Computed values

Li3NbSeTe3 [R3m] / MACE-MPA-0+D3(BJ) (machine-learned potential) / lowest optical phonon frequency at Γ (imaginary shown as negative) 23.03 cm⁻¹
CsRb2MnO4 [I-42m, #121], at a pressure of 0.5 GPa / PET-OMat-S (machine-learned potential) / volume 22.3 Å³/atom
YZrPt6 [P4/mmm] / HISS / volume 16.4 Å³/atom
AuNi2IO6 [R3, #146] / PET-OMat-S (machine-learned potential) / c44 17.96 GPa / ν_VRH 0.374 / polycrystalline longitudinal elastic wave velocity v_l 4.597 km/s / transverse acoustic velocity v_T in polycrystalline form 2.063 km/s / θ_D^el 301.9 K
Zr4HfCrN6 [C2/m] / DFT-r2SCAN / D_calc 7.278 g/cm3 / mean NN distance 2.073 Å / unit-cell parameter a 12.42 Å / b 3.237 Å / lattice parameter c 8.131 Å / ∠(a, c) of the conventional cell 108.4 °
Ba2TlNbO6 [C2/m] / MACE-MPA-0 (machine-learned potential) / bulk modulus B 115 GPa
trimagnesium dinitride [P-3m1, #164] / BLYP / electron effective mass 0.18 m₀
MnIr4Ge6 [I-42m], on the lattice of MnCo4Ge6 / DFT-PBEsol / net magnetization 0.38 μ_B/atom
LiMnAs [P4/nmm, #129] / PBEsol+DMFT (remark: not the ground state) / largest persistent d-electron local moment in the paramagnet 3.030 μ_B / maximum instantaneous local moment of a d shell 3.294 μ_B
Ca2Au4Zn3Ga [P-4m2, #115] / DFT-r2SCAN / volume 20.0 Å³/atom
ZrTa6C7 [C2/m, #12], (001)-plane biaxial strain: +2% / DFT-r2SCAN / volume 11.7 Å³/atom
Ti3N2O [C2/m, #12], cell parameters taken from Ti3C2O / r²SCAN+D3(BJ)-ATM / density of states N(E) averaged over approximately E_F ± 0.4 eV 0.451 states/eV per atom
LuAu4 [C2/m, #12] / MS0 (remark: doubtful: it includes the strain energy of another functional's geometry) / formation energy -0.66 eV atom⁻¹
Ta5MoSi8 [Amm2, #38] / TASK / density of states N(E) averaged over approximately E_F ± 0.4 eV 0.361 states/eV per atom
CaAuAg3 [I4mm, #107] / SOGGA / formation energy -0.18 eV atom⁻¹
MgGa2SSe3 [P1, #1], -1% uniaxial strain parallel to [001] / r²SCANh / calculated lowest direct band-gap energy E_dir 3.171 eV